Simulation summary

Formula, Space group, Theory, Result
RbAg2HfBr8, No. 2, r2SCAN+rVV10, "electrons per atom (filled shells, Rb 4p) 6.0; band centre from the Fermi level (filled shells, Rb 4p) -10.10 eV; electrons per atom (filled shells, Ag 4d) 9.8; band centre from the Fermi level (filled shells, Ag 4d) -2.96 eV; electrons per atom (filled shells, Hf 5d) 2.5; electrons per atom (filled shells, Br 4p) 5.4"
Ti2FeNiBi2, No. 122, DFT-r2SCAN, "electrons per atom (filled shells, Bi 6s) 1.6; band centre from the valence band top (filled shells, Bi 6s) -11.98 eV; electrons per atom (filled shells, Bi 6p) 3.8; band centre from the valence band top (filled shells, Bi 6p) -3.87 eV"
C36H16N4O2, No. 2, r2SCAN+rVV10, "electrons per atom (filled shells, N 2p) 3.3; band centre from the valence band top (filled shells, N 2p) -5.06 eV"
CsKMoBr6, No. 149, r2SCAN+U+rVV10, "electrons per atom (filled shells, Cs 5p) 6.0; band centre from the valence band top (filled shells, Cs 5p) -6.70 eV; electrons per atom (filled shells, K 3p) 6.0; band centre from the valence band top (filled shells, K 3p) -11.92 eV; electrons per atom (filled shells, Mo 4d) 4.5; band centre from the valence band top (filled shells, Mo 4d) -2.82 eV"
Ni4Cu3Sn, No. 51, DFT-r2SCAN, "electrons per atom (filled shells, Sn 5p) 3.2; band centre from the Fermi level (filled shells, Sn 5p) -4.52 eV"
La2Pd4CuAl3, No. 115, DFT-r2SCAN, "electrons per atom (filled shells, Cu 3d) 9.7; band centre from the Fermi level (filled shells, Cu 3d) -2.64 eV; electrons per atom (filled shells, Al 3p) 2.1; band centre from the Fermi level (filled shells, Al 3p) -2.66 eV"
LaCo5Ge3, No. 63, DFT-r2SCAN, "electrons per atom (filled shells, Ge 4s) 1.4; band centre from the Fermi level (filled shells, Ge 4s) -9.40 eV; electrons per atom (filled shells, Ge 4p) 3.1; band centre from the Fermi level (filled shells, Ge 4p) -3.66 eV"
Ta4CuGaC2, P-6m2, DFT-r2SCAN, "electrons per atom (filled shells, Ta 5d) 3.9; band centre from the Fermi level (filled shells, Ta 5d) -3.58 eV; electrons per atom (filled shells, Cu 3d) 9.6; band centre from the Fermi level (filled shells, Cu 3d) -3.31 eV; electrons per atom (filled shells, Ga 4s) 1.1; band centre from the Fermi level (filled shells, Ga 4s) -7.02 eV"
LaRhCuSn2, P21/m, DFT-r2SCAN, "electrons per atom (filled shells, La 5d) 2.1; band centre from the Fermi level (filled shells, La 5d) -2.23 eV; electrons per atom (filled shells, La 4f) 0.2; band centre from the Fermi level (filled shells, La 4f) -1.52 eV; electrons per atom (filled shells, Rh 4d) 8.5; band centre from the Fermi level (filled shells, Rh 4d) -2.36 eV"
Ba2CdBiP, No. 11, r2SCAN+rVV10, "electrons per atom (filled shells, Bi 6p) 4.7; band centre from the valence band top (filled shells, Bi 6p) -1.63 eV; electrons per atom (filled shells, P 3p) 4.9; band centre from the valence band top (filled shells, P 3p) -1.53 eV"
LaMnFeO5, No. 55, r2SCAN+U, "electrons per atom (filled shells, Fe 3d) 5.7; band centre from the valence band top (filled shells, Fe 3d) -5.90 eV; electrons per atom (filled shells, O 2p) 4.9; band centre from the valence band top (filled shells, O 2p) -3.04 eV"
rozenite (FeSO4·4H2O), -, r2SCAN+U+rVV10, "electrons per atom (filled shells, O 2p) 5.0; band centre from the valence band top (filled shells, O 2p) -5.23 eV"
Ta2Rh5Pt, No. 55, DFT-r2SCAN, "electrons per atom (filled shells, Ta 5d) 3.7; band centre from the Fermi level (filled shells, Ta 5d) -3.58 eV; electrons per atom (filled shells, Rh 4d) 8.2; band centre from the Fermi level (filled shells, Rh 4d) -3.15 eV; electrons per atom (filled shells, Pt 5d) 8.8; band centre from the Fermi level (filled shells, Pt 5d) -4.28 eV"
Ca3In12Ga, No. 123, DFT-r2SCAN, "electrons per atom (filled shells, In 5s) 1.3; band centre from the Fermi level (filled shells, In 5s) -4.96 eV; electrons per atom (filled shells, In 5p) 2.0; band centre from the Fermi level (filled shells, In 5p) -2.96 eV; electrons per atom (filled shells, Ga 4s) 1.5; band centre from the Fermi level (filled shells, Ga 4s) -4.74 eV"
Mg3Au2Zn2P4, No. 164, DFT-r2SCAN, "electrons per atom (filled shells, Au 5d) 9.4; band centre from the Fermi level (filled shells, Au 5d) -6.37 eV; electrons per atom (filled shells, Zn 3d) 10; band centre from the Fermi level (filled shells, Zn 3d) -8.44 eV; electrons per atom (filled shells, P 3p) 4.6; band centre from the Fermi level (filled shells, P 3p) -4.30 eV"
W2AlSi3, No. 99, DFT-r2SCAN, "electrons per atom (filled shells, W 5d) 5.4; band centre from the Fermi level (filled shells, W 5d) -2.64 eV; electrons per atom (filled shells, Al 3p) 2.1; band centre from the Fermi level (filled shells, Al 3p) -4.31 eV; electrons per atom (filled shells, Si 3p) 2.7; band centre from the Fermi level (filled shells, Si 3p) -4.29 eV"
Cr4Rh3Pt, No. 51, DFT-r2SCAN, "electrons per atom (filled shells, Cr 3d) 4.9; band centre from the Fermi level (filled shells, Cr 3d) -2.09 eV; electrons per atom (filled shells, Rh 4d) 8.3; band centre from the Fermi level (filled shells, Rh 4d) -2.89 eV; electrons per atom (filled shells, Pt 5d) 8.9; band centre from the Fermi level (filled shells, Pt 5d) -4.12 eV"
Ba2AuP3, No. 69, r2SCAN+rVV10, "electrons per atom (filled shells, Ba 5p) 6.0; band centre from the Fermi level (filled shells, Ba 5p) -13.33 eV; electrons per atom (filled shells, Au 5d) 9.5; band centre from the Fermi level (filled shells, Au 5d) -5.12 eV; electrons per atom (filled shells, P 3p) 4.1; band centre from the Fermi level (filled shells, P 3p) -2.69 eV"
KTiVCl6, C2/c, r2SCAN+U+rVV10, "electrons per atom (filled shells, Cl 3p) 5.5; band centre from the valence band top (filled shells, Cl 3p) -3.67 eV"
RaCuScS3, No. 63, DFT-r2SCAN, "electrons per atom (filled shells, Cu 3d) 9.7; band centre from the valence band top (filled shells, Cu 3d) -2.02 eV; electrons per atom (filled shells, Sc 3d) 1.7; electrons per atom (filled shells, S 3p) 5.1; band centre from the valence band top (filled shells, S 3p) -3.11 eV"
C11H13FN2O5, P-1, r2SCAN+rVV10, "electrons per atom (filled shells, N 2p) 3.3; band centre from the valence band top (filled shells, N 2p) -5.57 eV; electrons per atom (filled shells, F 2p) 5.3; band centre from the valence band top (filled shells, F 2p) -5.58 eV"
V2Fe2Au, No. 127, DFT-r2SCAN, "electrons per atom (filled shells, V 3d) 4.0; band centre from the Fermi level (filled shells, V 3d) -2.03 eV; electrons per atom (filled shells, Fe 3d) 6.8; band centre from the Fermi level (filled shells, Fe 3d) -2.65 eV; electrons per atom (filled shells, Au 5d) 9.6; band centre from the Fermi level (filled shells, Au 5d) -5.18 eV"
Ti3Ir4In, No. 123, DFT-r2SCAN, "electrons per atom (filled shells, Ti 3d) 2.8; band centre from the Fermi level (filled shells, Ti 3d) -2.95 eV; electrons per atom (filled shells, Ir 5d) 8.0; band centre from the Fermi level (filled shells, Ir 5d) -3.41 eV; electrons per atom (filled shells, In 5s) 1.2; band centre from the Fermi level (filled shells, In 5s) -7.25 eV"
ThMgHg, No. 189, DFT-r2SCAN, "electrons per atom (filled shells, Th 6d) 3.5; band centre from the Fermi level (filled shells, Th 6d) -1.84 eV; electrons per atom (filled shells, Th 5f) 0.4; band centre from the Fermi level (filled shells, Th 5f) -1.28 eV; electrons per atom (filled shells, Hg 5d) 9.8; band centre from the Fermi level (filled shells, Hg 5d) -7.92 eV"
LaZrIn2, No. 123, DFT-r2SCAN, "electrons per atom (filled shells, In 5s) 1.1; band centre from the Fermi level (filled shells, In 5s) -5.69 eV; electrons per atom (filled shells, In 5p) 2.1; band centre from the Fermi level (filled shells, In 5p) -2.19 eV"
SrYB12, No. 123, DFT-r2SCAN, "electrons per atom (filled shells, Y 4d) 1.6; band centre from the Fermi level (filled shells, Y 4d) -4.42 eV; electrons per atom (filled shells, B 2p) 2.5; band centre from the Fermi level (filled shells, B 2p) -5.68 eV"
Y2MnPt9, No. 123, DFT-r2SCAN, "electrons per atom (filled shells, Y 4d) 2.2; band centre from the Fermi level (filled shells, Y 4d) -3.41 eV; electrons per atom (filled shells, Mn 3d) 5.4; band centre from the Fermi level (filled shells, Mn 3d) -2.83 eV; electrons per atom (filled shells, Pt 5d) 9.0; band centre from the Fermi level (filled shells, Pt 5d) -3.15 eV"
Sc2CoAgSn2, No. 156, DFT-r2SCAN, "electrons per atom (filled shells, Sc 3d) 1.9; band centre from the Fermi level (filled shells, Sc 3d) -1.74 eV; electrons per atom (filled shells, Co 3d) 7.8; band centre from the Fermi level (filled shells, Co 3d) -2.01 eV; electrons per atom (filled shells, Ag 4d) 9.7; band centre from the Fermi level (filled shells, Ag 4d) -5.50 eV"
Ba6As2NS, No. 14, r2SCAN+rVV10, "electrons per atom (filled shells, Ba 5p) 6.0; band centre from the Fermi level (filled shells, Ba 5p) -14.24 eV; electrons per atom (filled shells, As 4s) 1.8; band centre from the Fermi level (filled shells, As 4s) -10.08 eV; electrons per atom (filled shells, As 4p) 4.8; band centre from the Fermi level (filled shells, As 4p) -2.13 eV"
YCoSn3, No. 65, DFT-r2SCAN, "electrons per atom (filled shells, Sn 5p) 2.8; band centre from the Fermi level (filled shells, Sn 5p) -3.16 eV"
ordered CaHf0.5Zr0.5P2, No. 10, DFT-r2SCAN, "electrons per atom (filled shells, Hf 5d) 2.8; electrons per atom (filled shells, Zr 4d) 2.8; electrons per atom (filled shells, P 3p) 4.3; band centre from the Fermi level (filled shells, P 3p) -2.48 eV"
warwickite MgGaO(BO3), -, DFT-r2SCAN, "electrons per atom (filled shells, O 2p) 5.1; band centre from the valence band top (filled shells, O 2p) -3.16 eV"